DFT results

* Cl-terminated Si(100)-(2×1) (one Cl per dimer atom) vs. a-SiO$_2$ (4.1 OH/nm²), initial uptake of Si2H6 with no inhibitor, precursor pressure of 10 Pa: transition-state theory on HSE06-D3(BJ)//r2SCAN+rVV10 (no better than guessing on published processes) (remark: r2SCAN+rVV10 missed its lab check on sticking probabilities; first steps on ideal surfaces, not a film's selectivity; one patch of a glass that a learned potential made; the limits are for a further step that takes 1 s or no time; the slab has a lower form; this approach missed its lab check on selectivity; uptake on Cl-terminated Si is rough) lower limit of log10 of the uptake rate on Cl-terminated Si over that on SiO2 (400 °C) -7.7, lower limit of log10 of the uptake rate on Cl-terminated Si over that on SiO2 (500 °C) -6.6, lower limit of log10 of the uptake rate on Cl-terminated Si over that on SiO2 (600 °C) -5.7, upper limit of log10 of the uptake rate on Cl-terminated Si over that on SiO2 (400 °C) -1.7, upper limit of log10 of the uptake rate on Cl-terminated Si over that on SiO2 (500 °C) -1.3, upper limit of log10 of the uptake rate on Cl-terminated Si over that on SiO2 (600 °C) -1.0